Simulation summary

ZnGa₂GeP₄ [I4̄, tetragonal], temperature: 300 by Boltzmann equation in r²SCAN -> average κL (r2SCAN, 300 K) 60.1 W/m·K, worst-direction phonon thermal conductivity kph at room temperature (Boltzmann transport, r2SCAN) 56.18 W/m·K, max-to-min anisotropy ratio of the phonon thermal conductivity at room temperature from r²SCAN BTE calculations 1.11, average phonon broadening relative to mode frequency at room temperature from the BTE with the r2SCAN functional 0.59 %, off-diagonal share of the lattice thermal conductivity at room temperature from r2SCAN Boltzmann transport 0.25 %
ordered RuSe₀.₅S₁.₅ [P2₁, monoclinic], temperature: 300 by Boltzmann equation in r²SCAN -> average κL (r2SCAN, 300 K) 19.9 W/m·K, worst-direction phonon thermal conductivity kph at room temperature (Boltzmann transport, r2SCAN) 18.66 W/m·K, max-to-min anisotropy ratio of the phonon thermal conductivity at room temperature from r²SCAN BTE calculations 1.13, average phonon broadening relative to mode frequency at room temperature from the BTE with the r2SCAN functional 0.38 %, off-diagonal share of the lattice thermal conductivity at room temperature from r2SCAN Boltzmann transport 0.76 %
Na₂YO₂F [P3̄m1, trigonal], temperature: 300 by Boltzmann equation in r²SCAN -> average κL (r2SCAN, 300 K) 6.3 W/m·K, worst-direction phonon thermal conductivity kph at room temperature (Boltzmann transport, r2SCAN) 2.68 W/m·K, max-to-min anisotropy ratio of the phonon thermal conductivity at room temperature from r²SCAN BTE calculations 3.02, average phonon broadening relative to mode frequency at room temperature from the BTE with the r2SCAN functional 3.00 %, off-diagonal share of the lattice thermal conductivity at room temperature from r2SCAN Boltzmann transport 4.00 %
CaTh₂CuAs₃Te [C2, monoclinic], temperature: 300 by Boltzmann equation in r²SCAN -> average κL (r2SCAN, 300 K) 1.23 W/m·K, worst-direction phonon thermal conductivity kph at room temperature (Boltzmann transport, r2SCAN) 1.08 W/m·K, max-to-min anisotropy ratio of the phonon thermal conductivity at room temperature from r²SCAN BTE calculations 1.25, mean phonon Γ/ω (r2SCAN, 300 K) 2.2 %, off-diagonal share of the lattice thermal conductivity at room temperature from r2SCAN Boltzmann transport 12.16 %
Zn₃BeSe₄ [P4̄3m, cubic], temperature: 300 by Boltzmann equation in r²SCAN -> average κL (r2SCAN, 300 K) 15.8 W/m·K, worst-direction phonon thermal conductivity kph at room temperature (Boltzmann transport, r2SCAN) 15.83 W/m·K, max-to-min anisotropy ratio of the phonon thermal conductivity at room temperature from r²SCAN BTE calculations 1.00, average phonon broadening relative to mode frequency at room temperature from the BTE with the r2SCAN functional 0.65 %, off-diagonal share of the lattice thermal conductivity at room temperature from r2SCAN Boltzmann transport 0.97 %
CdIr₂O₄ [Fd3̄m, cubic], temperature: 300 by Boltzmann equation in r²SCAN -> average κL (r2SCAN, 300 K) 26.2 W/m·K, worst-direction phonon thermal conductivity kph at room temperature (Boltzmann transport, r2SCAN) 26.22 W/m·K, max-to-min anisotropy ratio of the phonon thermal conductivity at room temperature from r²SCAN BTE calculations 1.00, average phonon broadening relative to mode frequency at room temperature from the BTE with the r2SCAN functional 0.49 %, off-diagonal share of the lattice thermal conductivity at room temperature from r2SCAN Boltzmann transport 1.36 %
wurtzite BeO [P63mc], temperature: 300 by Boltzmann equation in r²SCAN -> average κL (r2SCAN, 300 K) 379.4 W/m·K, worst-direction phonon thermal conductivity kph at room temperature (Boltzmann transport, r2SCAN) 376.59 W/m·K, max-to-min anisotropy ratio of the phonon thermal conductivity at room temperature from r²SCAN BTE calculations 1.01, average phonon broadening relative to mode frequency at room temperature from the BTE with the r2SCAN functional 0.18 %, off-diagonal share of the lattice thermal conductivity at room temperature from r2SCAN Boltzmann transport 0.03 %; vs experiment: thermal conductivity = 2.1 W/(cm K), or 210 W/(m K) (density 2.8 g/cm3)
ordered BeSe₀.₅S₀.₅ [P4̄m2, tetragonal], temperature: 300 by Boltzmann equation in r²SCAN -> average κL (r2SCAN, 300 K) 77.9 W/m·K, worst-direction phonon thermal conductivity kph at room temperature (Boltzmann transport, r2SCAN) 62.06 W/m·K, max-to-min anisotropy ratio of the phonon thermal conductivity at room temperature from r²SCAN BTE calculations 1.38, average phonon broadening relative to mode frequency at room temperature from the BTE with the r2SCAN functional 0.28 %, off-diagonal share of the lattice thermal conductivity at room temperature from r2SCAN Boltzmann transport 0.08 %
Be2AlAsSe2 [Cmc21], temperature: 300 by Boltzmann equation in r²SCAN -> average κL (r2SCAN, 300 K) 43.0 W/m·K, worst-direction phonon thermal conductivity kph at room temperature (Boltzmann transport, r2SCAN) 42.27 W/m·K, max-to-min anisotropy ratio of the phonon thermal conductivity at room temperature from r²SCAN BTE calculations 1.03, average phonon broadening relative to mode frequency at room temperature from the BTE with the r2SCAN functional 0.41 %, off-diagonal share of the lattice thermal conductivity at room temperature from r2SCAN Boltzmann transport 0.36 %
GaAl4As5 [R3m], temperature: 300 by Boltzmann equation in r²SCAN -> average κL (r2SCAN, 300 K) 44.4 W/m·K, worst-direction phonon thermal conductivity kph at room temperature (Boltzmann transport, r2SCAN) 28.10 W/m·K, max-to-min anisotropy ratio of the phonon thermal conductivity at room temperature from r²SCAN BTE calculations 1.87, average phonon broadening relative to mode frequency at room temperature from the BTE with the r2SCAN functional 0.30 %, off-diagonal share of the lattice thermal conductivity at room temperature from r2SCAN Boltzmann transport 0.12 %
HfSnO₄ [P2/c, monoclinic], temperature: 300 by Boltzmann equation in r²SCAN -> average κL (r2SCAN, 300 K) 15.8 W/m·K, worst-direction phonon thermal conductivity kph at room temperature (Boltzmann transport, r2SCAN) 12.79 W/m·K, max-to-min anisotropy ratio of the phonon thermal conductivity at room temperature from r²SCAN BTE calculations 1.42, average phonon broadening relative to mode frequency at room temperature from the BTE with the r2SCAN functional 1.08 %, off-diagonal share of the lattice thermal conductivity at room temperature from r2SCAN Boltzmann transport 1.94 %
ordered Ge₀.₉Si₀.₁ [I4̄m2, tetragonal], temperature: 300 by Boltzmann equation in r²SCAN -> average κL (r2SCAN, 300 K) 40.8 W/m·K, worst-direction phonon thermal conductivity kph at room temperature (Boltzmann transport, r2SCAN) 29.37 W/m·K, max-to-min anisotropy ratio of the phonon thermal conductivity at room temperature from r²SCAN BTE calculations 1.58, average phonon broadening relative to mode frequency at room temperature from the BTE with the r2SCAN functional 0.39 %, off-diagonal share of the lattice thermal conductivity at room temperature from r2SCAN Boltzmann transport 0.44 %
RuTe2 [P-31m], temperature: 300 by Boltzmann equation in r²SCAN -> average κL (r2SCAN, 300 K) 8.8 W/m·K, worst-direction phonon thermal conductivity kph at room temperature (Boltzmann transport, r2SCAN) 8.02 W/m·K, max-to-min anisotropy ratio of the phonon thermal conductivity at room temperature from r²SCAN BTE calculations 1.30, average phonon broadening relative to mode frequency at room temperature from the BTE with the r2SCAN functional 0.42 %, off-diagonal share of the lattice thermal conductivity at room temperature from r2SCAN Boltzmann transport 1.41 %
Zn2SeS [P-4m2], temperature: 300 by Boltzmann equation in r²SCAN -> average κL (r2SCAN, 300 K) 18.9 W/m·K, worst-direction phonon thermal conductivity kph at room temperature (Boltzmann transport, r2SCAN) 17.05 W/m·K, max-to-min anisotropy ratio of the phonon thermal conductivity at room temperature from r²SCAN BTE calculations 1.16, average phonon broadening relative to mode frequency at room temperature from the BTE with the r2SCAN functional 1.35 %, off-diagonal share of the lattice thermal conductivity at room temperature from r2SCAN Boltzmann transport 0.42 %
MgGeP2 [P-4m2], temperature: 300 by Boltzmann equation in r²SCAN -> average κL (r2SCAN, 300 K) 30.7 W/m·K, worst-direction phonon thermal conductivity kph at room temperature (Boltzmann transport, r2SCAN) 22.56 W/m·K, max-to-min anisotropy ratio of the phonon thermal conductivity at room temperature from r²SCAN BTE calculations 1.54, average phonon broadening relative to mode frequency at room temperature from the BTE with the r2SCAN functional 0.67 %, off-diagonal share of the lattice thermal conductivity at room temperature from r2SCAN Boltzmann transport 0.24 %
MgAlSiP₃ [Cm, monoclinic], temperature: 300 by Boltzmann equation in r²SCAN -> average κL (r2SCAN, 300 K) 35.7 W/m·K, worst-direction phonon thermal conductivity kph at room temperature (Boltzmann transport, r2SCAN) 30.52 W/m·K, max-to-min anisotropy ratio of the phonon thermal conductivity at room temperature from r²SCAN BTE calculations 1.40, average phonon broadening relative to mode frequency at room temperature from the BTE with the r2SCAN functional 0.48 %, off-diagonal share of the lattice thermal conductivity at room temperature from r2SCAN Boltzmann transport 0.23 %